First-principles data

[DD-RSH-CAM] zinc-blende GeSi (F4̄3m), ruthenium dopant on a germanium site (RuGe) (remark: a further charge may be stable; a charge may not be stable): highest stable defect charge state = 0.00 e, minimum stable charge state = -1 e
[DD-RSH-CAM] cubic In₄AsP₃ (P4̄3m), sodium interstitial defect (Naᵢ), alloy with an ordered atomic arrangement (remark: a lower state may be missing; this method missed its lab check): highest stable defect charge state = 1 e, minimum stable charge state = 0.00 e
[r2SCAN with HSE06 band edges] cubic diamond (C), molybdenum interstitial defect (Moᵢ) (remark: a lower state may be missing): highest stable defect charge state = 1 e, minimum stable charge state = -1 e
[HSE06] ZrO2 (P42/nmc), Re on Zr's site: highest stable defect charge state = 3 e, minimum stable charge state = -1 e
[DD-RSH-CAM] 3R-MoS₂, copper interstitial defect (Cuᵢ) (remark: a lower state may be missing; this method missed its lab check): highest stable defect charge state = 1 e, minimum stable charge state = 0.00 e
[HSE06] monoclinic scandium aluminum nitride ScAl₇N₈ (Cm), tin dopant on an aluminum site (SnAl), chemically ordered alloy, 2a site, 4 N neighbors, mean bond length 1.91 Å (remark: a further charge may be stable; this method missed its lab check): highest stable defect charge state = 1 e
[dielectric-dependent range-separated hybrid r2SCAN] free-standing puckered GeS ML with Cl at one S site: most positive thermodynamically stable charge = 1 e, lowest stable charge state = -1 e
[r2SCAN with HSE06 band edges] triclinic hafnium zirconium oxide HfZrO₄ (P1̄), titanium interstitial defect (Tiᵢ), alloy with an ordered atomic arrangement (remark: a lower state may be missing; a further charge may be stable): highest stable defect charge state = 4 e, minimum stable charge state = 0.00 e
[r2SCAN with HSE06 band edges] monoclinic gallium aluminum nitride GaAl₇N₈ (Cm), zinc dopant on an aluminum site (ZnAl), chemically ordered alloy, 2a site, 4 N neighbors, mean bond length 1.90 Å (remark: a further charge may be stable; this method missed its lab check): highest stable defect charge state = 0.00 e, minimum stable charge state = -1 e
[HSE06] CuAu-ordered GaAlAs₂ (P4̄m2), hafnium dopant on a gallium site (HfGa), alloy with an ordered atomic arrangement (remark: this method missed its lab check): highest stable defect charge state = 1 e, minimum stable charge state = 0.00 e
[HSE06] 2H-WS₂, chromium dopant on a tungsten site (CrW) (remark: this method missed its lab check): highest stable defect charge state = 0.00 e, minimum stable charge state = -1 e
[HSE06] zinc-blende InP (F-43m), Re on In's site (remark: a charge may not be stable): highest stable defect charge state = 2 e
[DD-RSH-CAM] wurtzite AlN (P6₃mc), manganese interstitial defect (Mnᵢ) (remark: a lower state may be missing; a charge may not be stable; this method missed its lab check): highest stable defect charge state = 4 e, minimum stable charge state = -2 e
[DD-RSH-CAM] wurtzite GaN, phosphorus dopant on a gallium site (PGa) (remark: a further charge may be stable): highest stable defect charge state = 2 e, minimum stable charge state = 0.00 e
[r2SCAN with HSE06 band edges] 4H-SiC, hydrogen dopant on a carbon site (HC), lattice site of multiplicity 2 and Wyckoff letter a, bonded to 4 Si, bond lengths averaging 1.89 Å (remark: a further charge may be stable): highest stable defect charge state = 3 e, minimum stable charge state = -1 e
[DD-RSH-CAM] zinc-blende BP (F-43m), Y on B's site (remark: a charge may not be stable): highest stable defect charge state = 2 e
[HSE06] β-Ga₂O₃, potassium interstitial defect (Kᵢ) (remark: a lower state may be missing; this method missed its lab check): highest stable defect charge state = 1 e, minimum stable charge state = 0.00 e
[HSE06] rhombohedral zinc indium gallium oxide ZnInGaO₄ (R3m), hafnium dopant on a zinc site (HfZn) (remark: a further charge may be stable): highest stable defect charge state = 2 e, minimum stable charge state = 0.00 e
[HSE06] diamond cubic Si (Fd3̄m), chlorine on a lattice site (ClSi) (remark: a charge may not be stable): highest stable defect charge state = 2 e
[HSE06] monoclinic HfO₂ (P2₁/c), chromium interstitial defect (Crᵢ) (remark: a lower state may be missing; this method missed its lab check): highest stable defect charge state = 4 e, minimum stable charge state = -1 e
[r2SCAN+rVV10 with HSE06 band edges] B3 AlSb, tungsten dopant on an aluminum site (WAl) (remark: a further charge may be stable): highest stable defect charge state = 1 e, minimum stable charge state = -1 e
[DD-RSH-CAM] alpha-SnO (P4/nmm), indium dopant on a tin site (InSn) (remark: this method missed its lab check): highest stable defect charge state = 0.00 e, minimum stable charge state = -1 e
[r2SCAN with HSE06 band edges] orthorhombic Si₂CN₄ (Aea2), boron dopant on a carbon site (BC) (remark: a further charge may be stable; this method missed its lab check): highest stable defect charge state = 0.00 e, minimum stable charge state = -1 e
[DD-RSH-CAM] alpha-GeTe (R3m), niobium dopant on a germanium site (NbGe) (remark: a charge may not be stable; this method missed its lab check): highest stable defect charge state = 1 e, minimum stable charge state = 0.00 e
[HSE06] cubic indium aluminum arsenide In₃AlAs₄ (P4̄3m), phosphorus interstitial defect (Pᵢ), alloy with an ordered atomic arrangement (remark: a lower state may be missing; this method missed its lab check): highest stable defect charge state = 1 e, minimum stable charge state = 0.00 e
[r2SCAN with HSE06 band edges] hexagonal InN, fluorine interstitial defect (Fᵢ) (remark: a lower state may be missing; this method missed its lab check): highest stable defect charge state = 0.00 e, minimum stable charge state = -1 e
[DD-RSH-CAM] zinc-blende CdS, phosphorus dopant on a sulfur site (PS) (remark: a charge may not be stable; this method missed its lab check): highest stable defect charge state = 3 e
[r2SCAN with HSE06 band edges] sapphire (Al₂O₃), chlorine dopant on an oxygen site (ClO) (remark: a further charge may be stable; this method missed its lab check): highest stable defect charge state = 1 e, minimum stable charge state = 0.00 e
[HSE06] zinc-blende InAs (F4̄3m), chromium interstitial defect (Crᵢ) (remark: a lower state may be missing; a further charge may be stable; this method missed its lab check): highest stable defect charge state = 1 e, minimum stable charge state = 0.00 e
[r2SCAN with HSE06 band edges] alpha-AlF3 (R-3c), B on Al's site (remark: a further charge may be stable): highest stable defect charge state = 1 e, minimum stable charge state = -1 e
[r2SCAN with HSE06 band edges] rhombohedral YOF (R3̄m), sulfur dopant on a fluorine site (SF) (remark: a further charge may be stable; this method missed its lab check): highest stable defect charge state = 5 e, minimum stable charge state = -1 e
[r2SCAN with HSE06 band edges] CaF2 (Fm-3m), O on F's site (remark: the carriers may be the host's own; a charge may not be stable; this method missed its lab check): highest stable defect charge state = 2 e